Within DFT-PBE, K2PtC2 in P-3m1 (+3.6% shear strain between [11-20] and [1-100]) (remark: doubtful) is found to have a mean electronic relative permittivity of 8.486 and a long-wavelength refractive index (mean over directions) of 2.913.
Within PBE+D3(BJ), Ti4S7Te in Pm (+2% biaxial strain in (001), no Poisson relaxation) is found to have an energy relative to the unstrained cell of 7.443 meV/atom and a mean in-plane stress, positive in tension of 3.229 GPa.
K2Si4O9 in P-1 (uniaxial strain ∥ [100]: -2.4%) was studied in DFT-PBEsol, where its lattice constant a equals 4.849 Å, its lattice constant b equals 8.456 Å, its lattice constant c equals 12.24 Å, its density equals 2.355 g/cm³, its mean distance to the nearest neighbour equals 1.746 Å and its shortest distance from K to its first shell of neighbours equals 2.635 Å. Experimentally, unstrained K2Si4O9 (phase not stated) has a density of 2.335 g/cm³.
Within RPBE, WC-type NbN is found to have a formation energy of -1.19 eV per atom. When NbN (hexagonal) is measured, the formation enthalpy is -1.23 eV/atom.
Within DFT-PBEsol, BiNi in P63/mmc (on the lattice of BiPd) is found to have a mean distance to the nearest neighbour of 2.828 Å and a mean distance from the Ni site to its 8 nearest neighbours of 2.830 Å.
nickel oxide (NiO) in F-43m was studied in DFT (LDA), where its density equals 6.108 g/cm³, its mean distance to the nearest neighbour equals 1.875 Å, its lattice constant a equals 4.331 Å and its mean distance from the Ni site to its 4 nearest neighbours equals 1.875 Å. In experiments on NiO (cubic, Fm-3m), the density is 6.67 g/cm³ (298 K).
Within mBJ, monoclinic H2CdO2 (uniaxial strain ∥ [100]: +2%) is found to have a theoretical smallest direct gap of 4.144 eV.
CoPd3Ge2Si2 in Pm was studied in optB88-vdW, where its theoretical band gap equals 0.00 eV.
Within HSE06+D3(BJ)-ATM, hexagonal ZnIn2S4 in P6_3mc (-3% strain along [1-100], no Poisson relaxation) is found to have a theoretical band gap of 1.01 eV. Experimentally, unstrained ZnIn2S4 (hexagonal, P63mc) has an optical gap of 2.44 eV (powder, hydrothermal flower-like particles about 1 um across, approximate value, UV-vis diffuse reflectance).
Within bond-order (force field), ZnTe in P6422 (+0.75% biaxial strain in the (0001) plane) (remark: doubtful: it relaxed to a cell whose proportions differ from the given one's by over 8%) is found to have an energy relative to the unstrained cell of 0.656 meV/atom and a mean in-plane stress, positive in tension of 0.565 GPa.
Within DFT-r2SCAN, Sn2Ge5Si in P3m1 (under +3.6% shear between [0001] and [11-20]) is found to have a density of states within about 0.2 eV of the Fermi level of 0.076 states/eV per atom, an energy relative to the unstrained cell of 3.638 meV/atom and a shear stress of 1.270 GPa.
SnSi4Ge5 in R3m (under biaxial strain of -2.25% in the (0001) plane) was studied in DFT-PBEsol, where its lattice constant a equals 3.901 Å, its lattice constant c equals 49.66 Å, its density equals 4.524 g/cm³, its mean distance to the nearest neighbour equals 2.400 Å, its shortest distance from Sn to its first shell of neighbours equals 2.530 Å and its longest distance from Sn to its first shell of neighbours equals 2.628 Å.
palladium nickel silicide (PdNiSi2) in P2_1/m (under biaxial strain of +1% in the (001) plane) was studied in DFT-PBE, where its volume equals 13.8 Å³ per atom.
Within PBE+U, copper zinc oxide (CuZnO2) in P-4m2 is found to have a magnetic moment of 0.25 μB per atom.
Within GW (G₀W₀@PBE), cubic AlLaO3 in Pm-3m (uniaxial strain ∥ [110]: +2%) is found to have a theoretical smallest direct gap of 4.710 eV. In the lab, unstrained AlLaO3 (perovskite, R-3c) shows a band gap of 5.6 eV.
calcium tin zirconium oxide (Ca2SnZrO6) in Fm-3m (P = 20 GPa) was studied in PBE0@PBE, where its theoretical smallest direct gap equals 6.971 eV.